First-principles data

Q: What does transition-state theory with Eckart tunneling on PBE0-D3(BJ)//ωB97X-D3(BJ) give for the gas-phase protolysis Ni(CH2CHCH2)Cp + CH3OH → Ni(CH2CHCH2)(CH3O) + CpH (remark: the same calculation in ωB97M-V missed its lab check on rates)?
A: The log10 of the rate constant in cm³ molecule⁻¹ s⁻¹ (100 °C, high-pressure limit) is -26.9, the log10 of the rate constant in cm³ molecule⁻¹ s⁻¹ (200 °C, high-pressure limit) is -23.3, the log10 of the rate constant in cm³ molecule⁻¹ s⁻¹ (300 °C, high-pressure limit) is -21.5 and the log10 of the rate constant in cm³ molecule⁻¹ s⁻¹ (400 °C, high-pressure limit) is -20.4.

Q: What does transition-state theory with Eckart tunneling on r2SCAN-D4//ωB97X-D3(BJ) give for MoO2I2 + SiH4 → MoH(O)(SiH3O)I2 (addition, gas phase) (remark: not checked against measurements; may be far slower at low pressure)?
A: The log10 of the rate constant in cm³ molecule⁻¹ s⁻¹ (100 °C, high-pressure limit) is -25.0, the log10 of the rate constant in cm³ molecule⁻¹ s⁻¹ (200 °C, high-pressure limit) is -22.5, the log10 of the rate constant in cm³ molecule⁻¹ s⁻¹ (300 °C, high-pressure limit) is -20.9 and the log10 of the rate constant in cm³ molecule⁻¹ s⁻¹ (400 °C, high-pressure limit) is -19.7.

Task: estimate the transition-state theory with Eckart tunneling on PW6B95-D3(BJ)//ωB97X-D3(BJ) result for the gas-phase reaction HfCp2Cl2 + C6H5OH → Hf(OC6H5)Cp2Cl + HCl (second reactant: a molecular model of a phenolic hydroxyl; surface modeled: an oxidised carbon mask, or a resist) (remark: not checked against measurements).
Answer: log10 of the rate constant in cm³ molecule⁻¹ s⁻¹ (100 °C, high-pressure limit) -19.6, log10 of the rate constant in cm³ molecule⁻¹ s⁻¹ (200 °C, high-pressure limit) -19.0, log10 of the rate constant in cm³ molecule⁻¹ s⁻¹ (300 °C, high-pressure limit) -18.6 and log10 of the rate constant in cm³ molecule⁻¹ s⁻¹ (400 °C, high-pressure limit) -18.3

Q: What does transition-state theory with Eckart tunneling on PW6B95-D3(BJ)//ωB97X-D3(BJ) give for the gas-phase protolysis Rh(CH2CHCHCH2)Cp + N2H4 → Rh(CH2CHCHCH2)(NH2NH) + CpH (remark: the same calculation in ωB97M-V missed its lab check on rates)?
A: The log10 of the rate constant in cm³ molecule⁻¹ s⁻¹ (100 °C, high-pressure limit) is -36.0, the log10 of the rate constant in cm³ molecule⁻¹ s⁻¹ (200 °C, high-pressure limit) is -31.6, the log10 of the rate constant in cm³ molecule⁻¹ s⁻¹ (300 °C, high-pressure limit) is -28.6 and the log10 of the rate constant in cm³ molecule⁻¹ s⁻¹ (400 °C, high-pressure limit) is -26.6.

Q: What does transition-state theory with Eckart tunneling on ωB97M-V//ωB97X-D3(BJ) give for the gas-phase reaction MoCl5 + Si(NH2)4 → Mo(NH2)Cl4 + SiCl(NH2)3 (second reactant: a molecular model of an amino group; surface modeled: silicon nitride) (remark: not checked against measurements; a lower saddle may exist; overstated, as the saddle lies below the reactants)?
A: The log10 of the rate constant in cm³ molecule⁻¹ s⁻¹ (100 °C, high-pressure limit) is -15.8, the log10 of the rate constant in cm³ molecule⁻¹ s⁻¹ (200 °C, high-pressure limit) is -15.8, the log10 of the rate constant in cm³ molecule⁻¹ s⁻¹ (300 °C, high-pressure limit) is -15.9 and the log10 of the rate constant in cm³ molecule⁻¹ s⁻¹ (400 °C, high-pressure limit) is -15.9.

Q: What does transition-state theory with Eckart tunneling on CCSD(T)//ωB97X-D3(BJ) give for the exchange reaction BCl3(g) + SiH2Cl2(g) → BHCl2(g) + SiHCl3(g) (remark: not checked against measurements)?
A: The log10 of the rate constant in cm³ molecule⁻¹ s⁻¹ (100 °C, high-pressure limit) is -29.0, the log10 of the rate constant in cm³ molecule⁻¹ s⁻¹ (200 °C, high-pressure limit) is -25.9, the log10 of the rate constant in cm³ molecule⁻¹ s⁻¹ (300 °C, high-pressure limit) is -23.9 and the log10 of the rate constant in cm³ molecule⁻¹ s⁻¹ (400 °C, high-pressure limit) is -22.5.

Q: What does transition-state theory with Eckart tunneling on PW6B95-D3(BJ)//ωB97X-D3(BJ) give for the Rh(CO)4 + H2 abstraction channel of the gas-phase H + RhH(CO)4 reaction (remark: not checked against measurements)?
A: The log10 of the rate constant in cm³ molecule⁻¹ s⁻¹ (100 °C, high-pressure limit) is -10.3, the log10 of the rate constant in cm³ molecule⁻¹ s⁻¹ (200 °C, high-pressure limit) is -10.3, the log10 of the rate constant in cm³ molecule⁻¹ s⁻¹ (300 °C, high-pressure limit) is -10.2 and the log10 of the rate constant in cm³ molecule⁻¹ s⁻¹ (400 °C, high-pressure limit) is -10.2.

Q: What does transition-state theory with Eckart tunneling on r2SCAN-D4//ωB97X-D3(BJ) give for the gas-phase abstraction HfI4 + H → HfI3 + HI (remark: not checked against measurements; a lower saddle may exist; part of the path wasn't followed, so the barrier may be higher; strong spin-orbit coupling is left out)?
A: The log10 of the rate constant in cm³ molecule⁻¹ s⁻¹ (100 °C, high-pressure limit) is -14.7, the log10 of the rate constant in cm³ molecule⁻¹ s⁻¹ (200 °C, high-pressure limit) is -13.5, the log10 of the rate constant in cm³ molecule⁻¹ s⁻¹ (300 °C, high-pressure limit) is -12.7 and the log10 of the rate constant in cm³ molecule⁻¹ s⁻¹ (400 °C, high-pressure limit) is -12.2.

Task: estimate the transition-state theory with Eckart tunneling on PBE0-D3(BJ)//ωB97X-D3(BJ) result for the gas-phase oxidative addition Ir(CH2CHCH2)(CO)2 + NH3 → IrH(CH2CHCH2)(NH2)(CO)2 (remark: the same calculation in ωB97M-V missed its lab check on rates; may be far slower at low pressure).
Answer: log10 of the rate constant in cm³ molecule⁻¹ s⁻¹ (100 °C, high-pressure limit) -32.3, log10 of the rate constant in cm³ molecule⁻¹ s⁻¹ (200 °C, high-pressure limit) -28.4, log10 of the rate constant in cm³ molecule⁻¹ s⁻¹ (300 °C, high-pressure limit) -25.8 and log10 of the rate constant in cm³ molecule⁻¹ s⁻¹ (400 °C, high-pressure limit) -23.9

Q: What does transition-state theory with Eckart tunneling on PBE0-D3(BJ)//ωB97X-D3(BJ) give for the gas-phase proton-transfer reaction MoOCl4 + N2H4 → MoO(NH2NH)Cl3 + HCl (remark: the same calculation in ωB97M-V missed its lab check on rates; overstated, as the saddle lies below the reactants)?
A: The log10 of the rate constant in cm³ molecule⁻¹ s⁻¹ (100 °C, high-pressure limit) is -10.5, the log10 of the rate constant in cm³ molecule⁻¹ s⁻¹ (200 °C, high-pressure limit) is -11.4, the log10 of the rate constant in cm³ molecule⁻¹ s⁻¹ (300 °C, high-pressure limit) is -11.9 and the log10 of the rate constant in cm³ molecule⁻¹ s⁻¹ (400 °C, high-pressure limit) is -12.3.

Q: What does transition-state theory with Eckart tunneling on PW6B95-D3(BJ)//ωB97X-D3(BJ) give for the gas-phase reaction MoF6 + cyclo[CH2SiH2CH2SiH2] → Mo(CH2SiH2CH2SiH2F)F5 (second reactant: a molecular model of a carbosilane ring of two Si; surface modeled: a low-k organosilicate) (remark: not checked against measurements)?
A: The log10 of the rate constant in cm³ molecule⁻¹ s⁻¹ (100 °C, high-pressure limit) is -31.1, the log10 of the rate constant in cm³ molecule⁻¹ s⁻¹ (200 °C, high-pressure limit) is -27.7, the log10 of the rate constant in cm³ molecule⁻¹ s⁻¹ (300 °C, high-pressure limit) is -25.5 and the log10 of the rate constant in cm³ molecule⁻¹ s⁻¹ (400 °C, high-pressure limit) is -23.9.

Task: estimate the transition-state theory with Eckart tunneling on ωB97M-V//ωB97X-D3(BJ) result for the gas-phase reaction Si(CH3)3(OCH3) + SiH(OSiH3)3 → SiH(CH3)3 + Si(OCH3)(OSiH3)3 (second reactant: a molecular model of a hydride; surface modeled: silica) (remark: not checked against measurements).
Answer: log10 of the rate constant in cm³ molecule⁻¹ s⁻¹ (100 °C, high-pressure limit) -31.9, log10 of the rate constant in cm³ molecule⁻¹ s⁻¹ (200 °C, high-pressure limit) -28.7, log10 of the rate constant in cm³ molecule⁻¹ s⁻¹ (300 °C, high-pressure limit) -26.6 and log10 of the rate constant in cm³ molecule⁻¹ s⁻¹ (400 °C, high-pressure limit) -25.1

Q: What does transition-state theory with Eckart tunneling on r2SCAN-D4//ωB97X-D3(BJ) give for Ir(CH2CHCH2)(CO)3 + H2O → IrH(CH2CHCH2)(OH)(CO)3 (gas phase, oxidative addition) (remark: the same calculation in ωB97M-V missed its lab check on rates; may be far slower at low pressure)?
A: The log10 of the rate constant in cm³ molecule⁻¹ s⁻¹ (100 °C, high-pressure limit) is -36.7, the log10 of the rate constant in cm³ molecule⁻¹ s⁻¹ (200 °C, high-pressure limit) is -31.8, the log10 of the rate constant in cm³ molecule⁻¹ s⁻¹ (300 °C, high-pressure limit) is -28.5 and the log10 of the rate constant in cm³ molecule⁻¹ s⁻¹ (400 °C, high-pressure limit) is -26.2.

Task: estimate the transition-state theory with Eckart tunneling on PBE0-D3(BJ)//ωB97X-D3(BJ) result for the gas-phase proton-transfer reaction TaF5 + HCOOH → Ta(HCOO)F4 + HF (remark: the same calculation in ωB97M-V missed its lab check on rates; overstated, as the saddle lies below the reactants).
Answer: log10 of the rate constant in cm³ molecule⁻¹ s⁻¹ (100 °C, high-pressure limit) -14.8, log10 of the rate constant in cm³ molecule⁻¹ s⁻¹ (200 °C, high-pressure limit) -14.8, log10 of the rate constant in cm³ molecule⁻¹ s⁻¹ (300 °C, high-pressure limit) -14.7 and log10 of the rate constant in cm³ molecule⁻¹ s⁻¹ (400 °C, high-pressure limit) -14.6

Task: estimate the transition-state theory with Eckart tunneling on PBE0-D3(BJ)//ωB97X-D3(BJ) result for the gas-phase abstraction Rh(cod)Cp + H → Rh(cyclo[CH2CH2CHCHCH2CHCHCH])Cp + H2 (cod: 1,5-cyclooctadiene) (remark: not checked against measurements).
Answer: log10 of the rate constant in cm³ molecule⁻¹ s⁻¹ (100 °C, high-pressure limit) -11.1, log10 of the rate constant in cm³ molecule⁻¹ s⁻¹ (200 °C, high-pressure limit) -11.0, log10 of the rate constant in cm³ molecule⁻¹ s⁻¹ (300 °C, high-pressure limit) -10.9 and log10 of the rate constant in cm³ molecule⁻¹ s⁻¹ (400 °C, high-pressure limit) -10.8

Q: What does transition-state theory with Eckart tunneling on PBE0-D3(BJ)//ωB97X-D3(BJ) (ωB97X-V for some structures) give for the gas-phase reaction MoOF4 + cyclo[CH2SiH2CH2SiH2] → MoO(CH2SiH2CH2SiH2F)F3 (second reactant: a molecular model of a carbosilane ring of two Si; surface modeled: a low-k organosilicate) (remark: not checked against measurements)?
A: The log10 of the rate constant in cm³ molecule⁻¹ s⁻¹ (100 °C, high-pressure limit) is -27.4, the log10 of the rate constant in cm³ molecule⁻¹ s⁻¹ (200 °C, high-pressure limit) is -24.7, the log10 of the rate constant in cm³ molecule⁻¹ s⁻¹ (300 °C, high-pressure limit) is -22.8 and the log10 of the rate constant in cm³ molecule⁻¹ s⁻¹ (400 °C, high-pressure limit) is -21.5.

Q: What does transition-state theory with Eckart tunneling on ωB97M-V//ωB97X-D3(BJ) give for the gas-phase protolysis SiH2I2 + N2H4 → SiHI2NHNH2 + H2 (remark: this method missed its lab check on rates)?
A: The log10 of the rate constant in cm³ molecule⁻¹ s⁻¹ (100 °C, high-pressure limit) is -31.7, the log10 of the rate constant in cm³ molecule⁻¹ s⁻¹ (200 °C, high-pressure limit) is -28.3, the log10 of the rate constant in cm³ molecule⁻¹ s⁻¹ (300 °C, high-pressure limit) is -25.9 and the log10 of the rate constant in cm³ molecule⁻¹ s⁻¹ (400 °C, high-pressure limit) is -24.1.

Q: What does transition-state theory with Eckart tunneling on PBE0-D3(BJ)//ωB97X-D3(BJ) give for the gas-phase reaction Hf(CH3)2Cp2 + SiH3OH → Hf(OSiH3)(CH3)Cp2 + CH4 (second reactant: a molecular model of a lone silanol, in its smallest model; surface modeled: silica) (remark: not checked against measurements)?
A: The log10 of the rate constant in cm³ molecule⁻¹ s⁻¹ (100 °C, high-pressure limit) is -18.1, the log10 of the rate constant in cm³ molecule⁻¹ s⁻¹ (200 °C, high-pressure limit) is -17.7, the log10 of the rate constant in cm³ molecule⁻¹ s⁻¹ (300 °C, high-pressure limit) is -17.4 and the log10 of the rate constant in cm³ molecule⁻¹ s⁻¹ (400 °C, high-pressure limit) is -17.2.

Task: estimate the transition-state theory with Eckart tunneling on CCSD(T)//ωB97X-D3(BJ) result for the gas-phase ligand exchange SiH2I2 + SiH2Cl2 → SiH2ClI + SiH2ClI (remark: not checked against measurements; its basis overbinds saddles with such heavy atoms, so the barrier is probably too low).
Answer: log10 of the rate constant in cm³ molecule⁻¹ s⁻¹ (100 °C, high-pressure limit) -36.8, log10 of the rate constant in cm³ molecule⁻¹ s⁻¹ (200 °C, high-pressure limit) -32.1, log10 of the rate constant in cm³ molecule⁻¹ s⁻¹ (300 °C, high-pressure limit) -29.1 and log10 of the rate constant in cm³ molecule⁻¹ s⁻¹ (400 °C, high-pressure limit) -26.9

Q: What does transition-state theory with Eckart tunneling on PW6B95-D3(BJ)//ωB97X-D3(BJ) give for Ni(CO)3 + SiH2Cl2 → Ni(SiH2Cl)Cl(CO)3 (gas phase, oxidative addition) (remark: the same calculation in ωB97M-V missed its lab check on rates; may be far slower at low pressure)?
A: The log10 of the rate constant in cm³ molecule⁻¹ s⁻¹ (100 °C, high-pressure limit) is -30.0, the log10 of the rate constant in cm³ molecule⁻¹ s⁻¹ (200 °C, high-pressure limit) is -26.8, the log10 of the rate constant in cm³ molecule⁻¹ s⁻¹ (300 °C, high-pressure limit) is -24.7 and the log10 of the rate constant in cm³ molecule⁻¹ s⁻¹ (400 °C, high-pressure limit) is -23.2.

Task: estimate the transition-state theory with Eckart tunneling on ωB97M-V//ωB97X-D3(BJ) result for the gas-phase silylation BCl3 + Si2H6 → BCl2SiH3 + SiH3Cl (remark: not checked against measurements).
Answer: log10 of the rate constant in cm³ molecule⁻¹ s⁻¹ (100 °C, high-pressure limit) -36.1, log10 of the rate constant in cm³ molecule⁻¹ s⁻¹ (200 °C, high-pressure limit) -31.5, log10 of the rate constant in cm³ molecule⁻¹ s⁻¹ (300 °C, high-pressure limit) -28.5 and log10 of the rate constant in cm³ molecule⁻¹ s⁻¹ (400 °C, high-pressure limit) -26.4

Task: estimate the transition-state theory with Eckart tunneling on ωB97M-V//ωB97X-D3(BJ) result for the gas-phase reaction MoO2Br2 + Si(OCH3)(OSiH3)3 → MoO2(OSi(OSiH3)3)Br + CH3Br (second reactant: a molecular model of a methoxy group; surface modeled: silica) (remark: not checked against measurements).
Answer: log10 of the rate constant in cm³ molecule⁻¹ s⁻¹ (100 °C, high-pressure limit) -44.4, log10 of the rate constant in cm³ molecule⁻¹ s⁻¹ (200 °C, high-pressure limit) -38.7, log10 of the rate constant in cm³ molecule⁻¹ s⁻¹ (300 °C, high-pressure limit) -34.9 and log10 of the rate constant in cm³ molecule⁻¹ s⁻¹ (400 °C, high-pressure limit) -32.1

Task: estimate the transition-state theory with Eckart tunneling on ωB97M-V//ωB97X-D3(BJ) result for the exchange reaction MoO2Br2(g) + AlH3(g) → MoH(O)2Br(g) + AlH2Br(g) (remark: not checked against measurements; in ωB97M-V at 300 °C it's limited by collisions, so only an upper bound; overstated, as the saddle lies below the reactants).
Answer: log10 of the rate constant in cm³ molecule⁻¹ s⁻¹ (100 °C, high-pressure limit) -9.4, log10 of the rate constant in cm³ molecule⁻¹ s⁻¹ (200 °C, high-pressure limit) -9.3, log10 of the rate constant in cm³ molecule⁻¹ s⁻¹ (300 °C, high-pressure limit) -9.3 and log10 of the rate constant in cm³ molecule⁻¹ s⁻¹ (400 °C, high-pressure limit) -9.3

Q: What does transition-state theory with Eckart tunneling on ωB97M-V//ωB97X-D3(BJ) give for the exchange reaction TiBr4(g) + SiH2I2(g) → TiBr3I(g) + SiH2BrI(g) (remark: not checked against measurements)?
A: The log10 of the rate constant in cm³ molecule⁻¹ s⁻¹ (100 °C, high-pressure limit) is -30.2, the log10 of the rate constant in cm³ molecule⁻¹ s⁻¹ (200 °C, high-pressure limit) is -26.9, the log10 of the rate constant in cm³ molecule⁻¹ s⁻¹ (300 °C, high-pressure limit) is -24.8 and the log10 of the rate constant in cm³ molecule⁻¹ s⁻¹ (400 °C, high-pressure limit) is -23.3.

Task: estimate the transition-state theory with Eckart tunneling on r2SCAN-D4//ωB97X-D3(BJ) result for the gas-phase ligand exchange SnCl4 + Zn(C2H5)2 → Sn(C2H5)Cl3 + Zn(C2H5)Cl (remark: not checked against measurements).
Answer: log10 of the rate constant in cm³ molecule⁻¹ s⁻¹ (100 °C, high-pressure limit) -16.1, log10 of the rate constant in cm³ molecule⁻¹ s⁻¹ (200 °C, high-pressure limit) -16.0, log10 of the rate constant in cm³ molecule⁻¹ s⁻¹ (300 °C, high-pressure limit) -15.8 and log10 of the rate constant in cm³ molecule⁻¹ s⁻¹ (400 °C, high-pressure limit) -15.7

Q: What does transition-state theory with Eckart tunneling on CCSD(T)//ωB97X-D3(BJ) give for the gas-phase abstraction Al(CH3)2Cl + OH → Al(CH2)(CH3)Cl + H2O (remark: this method's rates of abstraction were about tenfold off measurements; in ωB97M-V at 300 °C it's limited by collisions, so only an upper bound; overstated, as the saddle lies below the reactants; the pair may be trapped as a complex)?
A: The log10 of the rate constant in cm³ molecule⁻¹ s⁻¹ (100 °C, high-pressure limit) is -9.2, the log10 of the rate constant in cm³ molecule⁻¹ s⁻¹ (200 °C, high-pressure limit) is -9.2, the log10 of the rate constant in cm³ molecule⁻¹ s⁻¹ (300 °C, high-pressure limit) is -9.1 and the log10 of the rate constant in cm³ molecule⁻¹ s⁻¹ (400 °C, high-pressure limit) is -9.1.

Q: What does transition-state theory with Eckart tunneling on r2SCAN-D4//ωB97X-D3(BJ) give for the gas-phase ligand exchange Mo((CH3)3CN)2(N(CH3)2)2 + Si2H6 → MoH((CH3)3CN)2(N(CH3)2) + CH3N(CH3)SiH2SiH3 (remark: not checked against measurements)?
A: The log10 of the rate constant in cm³ molecule⁻¹ s⁻¹ (100 °C, high-pressure limit) is -23.2, the log10 of the rate constant in cm³ molecule⁻¹ s⁻¹ (200 °C, high-pressure limit) is -21.9, the log10 of the rate constant in cm³ molecule⁻¹ s⁻¹ (300 °C, high-pressure limit) is -20.9 and the log10 of the rate constant in cm³ molecule⁻¹ s⁻¹ (400 °C, high-pressure limit) is -20.3.

Task: estimate the transition-state theory with Eckart tunneling on PW6B95-D3(BJ)//ωB97X-D3(BJ) result for the gas-phase reaction MoOF4 + Si(OOH)(OSiH3)3 → Mo(OOSi(OSiH3)3)(OH)F4 (second reactant: a molecular model of a hydroperoxide; surface modeled: silica) (remark: not checked against measurements; another of the model's groups binds in the highest saddle, which may lie too low).
Answer: log10 of the rate constant in cm³ molecule⁻¹ s⁻¹ (100 °C, high-pressure limit) -26.8, log10 of the rate constant in cm³ molecule⁻¹ s⁻¹ (200 °C, high-pressure limit) -24.8, log10 of the rate constant in cm³ molecule⁻¹ s⁻¹ (300 °C, high-pressure limit) -23.4 and log10 of the rate constant in cm³ molecule⁻¹ s⁻¹ (400 °C, high-pressure limit) -22.4

Task: estimate the transition-state theory with Eckart tunneling on PW6B95-D3(BJ)//ωB97X-D3(BJ) result for the gas-phase reaction Si(CH3)3(OCH3) + Si(OH)3(Si(OH)3) → Si(CH3)3(Si(OH)3) + Si(OH)3(OCH3) (second reactant: a molecular model of an oxygen vacancy, which is an Si-Si bond; surface modeled: silica) (remark: not checked against measurements).
Answer: log10 of the rate constant in cm³ molecule⁻¹ s⁻¹ (100 °C, high-pressure limit) -35.9, log10 of the rate constant in cm³ molecule⁻¹ s⁻¹ (200 °C, high-pressure limit) -32.1, log10 of the rate constant in cm³ molecule⁻¹ s⁻¹ (300 °C, high-pressure limit) -29.5 and log10 of the rate constant in cm³ molecule⁻¹ s⁻¹ (400 °C, high-pressure limit) -27.7

Q: What does transition-state theory with Eckart tunneling on r2SCAN-D4//ωB97X-D3(BJ) give for the gas-phase ligand exchange RhCp(CO)2 + Al(CH3)3 → Rh(CH3)(CO)2 + Al(CH3)2Cp (remark: not checked against measurements; in ωB97M-V at 300 °C it's limited by the products' separation, so only an upper bound; part of the path wasn't followed, so the barrier may be higher)?
A: The log10 of the rate constant in cm³ molecule⁻¹ s⁻¹ (100 °C, high-pressure limit) is -29.5, the log10 of the rate constant in cm³ molecule⁻¹ s⁻¹ (200 °C, high-pressure limit) is -25.0, the log10 of the rate constant in cm³ molecule⁻¹ s⁻¹ (300 °C, high-pressure limit) is -22.1 and the log10 of the rate constant in cm³ molecule⁻¹ s⁻¹ (400 °C, high-pressure limit) is -20.2.

Task: estimate the transition-state theory with Eckart tunneling on PBE0-D3(BJ)//ωB97X-D3(BJ) result for the exchange reaction RhCl(CO)2(g) + AlH(CH3)2(g) → RhH(CO)2(g) + Al(CH3)2Cl(g) (remark: not checked against measurements; in ωB97M-V at 300 °C it's limited by collisions, so only an upper bound; overstated, as the saddle lies below the reactants; the pair may be trapped as a complex).
Answer: log10 of the rate constant in cm³ molecule⁻¹ s⁻¹ (100 °C, high-pressure limit) -9.5, log10 of the rate constant in cm³ molecule⁻¹ s⁻¹ (200 °C, high-pressure limit) -9.4, log10 of the rate constant in cm³ molecule⁻¹ s⁻¹ (300 °C, high-pressure limit) -9.4 and log10 of the rate constant in cm³ molecule⁻¹ s⁻¹ (400 °C, high-pressure limit) -9.4

Task: estimate the transition-state theory with Eckart tunneling on PBE0-D3(BJ)//ωB97X-D3(BJ) result for the gas-phase conversion of (C5H5)Ni(allyl) to (C5H5)NiH by AlH3 with release of AlH2(CH2CHCH2) (remark: not checked against measurements; in ωB97M-V at 300 °C it's limited by the products' separation, so only an upper bound; part of the path wasn't followed, so the barrier may be higher; needs a change of spin, so may be far slower; overstated, as the saddle lies below the reactants).
Answer: log10 of the rate constant in cm³ molecule⁻¹ s⁻¹ (100 °C, triplet path, high-pressure limit) -15.4, log10 of the rate constant in cm³ molecule⁻¹ s⁻¹ (200 °C, triplet path, high-pressure limit) -13.4, log10 of the rate constant in cm³ molecule⁻¹ s⁻¹ (300 °C, triplet path, high-pressure limit) -12.1 and log10 of the rate constant in cm³ molecule⁻¹ s⁻¹ (400 °C, triplet path, high-pressure limit) -11.2